Calculated properties

CePd₂Al (Pnma, orthorhombic); r²SCAN; maximum sphere-projected spin moment 0.91 μ_B; energy by which the best altermagnetic configuration is favored over the best non-altermagnetic one -10 meV per magnetic atom
Sc₄FeTe (C2/c, monoclinic); r²SCAN; maximum sphere-projected spin moment 1.87 μ_B
Cm₂Tc₂O₇ (Fd3̄m, cubic); r²SCAN; maximum sphere-projected spin moment 6.29 μ_B; energy by which the best altermagnetic configuration is favored over the best non-altermagnetic one -4.1 meV per magnetic atom
TlAgMnCl4 (P21/m); r2SCAN+U+rVV10; maximum sphere-projected spin moment 4.30 μ_B
MnFe₂ (C2/m, monoclinic); r²SCAN; maximum sphere-projected spin moment 3.28 μ_B
NiCr₂Te₆ (P3̄1m, trigonal); r2SCAN+rVV10; maximum sphere-projected spin moment 3.03 μ_B
SrRuF5 (C2/c); r²SCAN; maximum sphere-projected spin moment 0.63 μ_B; average spin splitting within 1 eV below the valence band maximum 0.003 eV; average spin splitting in the lowest 1 eV of unoccupied states 0.015 eV; energy by which the best altermagnetic configuration is favored over the best non-altermagnetic one -0.1 meV per magnetic atom
Ca₉Fe₂N₈ (C2/m, monoclinic); r²SCAN; maximum sphere-projected spin moment 1.60 μ_B
Pb₂CoWO₆ (C2/m, monoclinic); r2SCAN+U; maximum sphere-projected spin moment 2.64 μ_B
Sc₃FeAl₃Si₂ (P6̄2m, hexagonal); r²SCAN; maximum sphere-projected spin moment 1.71 μ_B
Gd5As2O10F (P1); r²SCAN; maximum sphere-projected spin moment 6.87 μ_B
CrGaAl (P4₂/mmc, tetragonal); r²SCAN; maximum sphere-projected spin moment 2.59 μ_B